Calculated properties

compound  symmetry  functional  remark  formation enthalpy [eV atom⁻¹]
ordered Mg0.2Zn0.8Se  R3m, no. 160  r²SCAN  -  -1.0
ordered Sb2Se0.5Te2.5  R-3m, no. 166  r2SCAN+SOC  doubtful: it includes the strain energy of another functional's geometry  -0.1